Computed values

Ni–Sb pair (neutral atoms, isolated), lowest state found, impact parameter b = 0, vs. Ecm / scalar-relativistic LDA (remark: not checked against measurements) / r_min(E = 1000 eV) 0.621 angstrom / r_min(E = 3000 eV) 0.449 angstrom
O–Tl pair (neutral atoms, isolated), lowest state found, impact parameter b = 0, vs. Ecm / scalar-relativistic ωB97M-V (remark: not checked against measurements) / r_min(E = 1000 eV) 0.502 angstrom / r_min(E = 3000 eV) 0.3384 angstrom
an isolated pair of neutral Ar and Zn atoms, lowest electronic state found, head-on collision, by centre-of-mass energy / scalar-relativistic Hartree-Fock (remark: not checked against measurements) / r_min(E = 1 eV) 2.454 angstrom / r_min(E = 3 eV) 1.984 angstrom / r_min(E = 10 eV) 1.575 angstrom / r_min(E = 30 eV) 1.268 angstrom / r_min(E = 100 eV) 0.953 angstrom / r_min(E = 300 eV) 0.712 angstrom
Br–Rh pair (neutral atoms, isolated), lowest state found, impact parameter b = 0, vs. Ecm / scalar-relativistic CCSD(T) (remark: not checked against measurements) / r_min(E = 1000 eV) 0.643 angstrom / r_min(E = 3000 eV) 0.4622 angstrom